First-principles data

Crystal & Symmetry & System & Theory & Remark & Frequency of the lowest Γ-point optical mode (negative values denote imaginary frequencies) [cm⁻¹] \\
\hline
Si$_{3}$C & P-3m1 & uniaxially strained by +1% along [11-20] & CHGNet 0.3.0 (machine-learned potential) & doubtful: it relaxed to a cell whose proportions differ from the given one's by over 8% & 30.12 \\
Cu2ZnGeTe2Se2 & P1 & - & DFT-r2SCAN & - & 60.10 \\
Sn$_{2}$Pb$_{2}$SeTe$_{3}$ & R3m & - & DFT-PBEsol & - & 35.57 \\
RhYSi & P4/nmm & - & SevenNet-0 (machine-learned potential) & - & 109.0 \\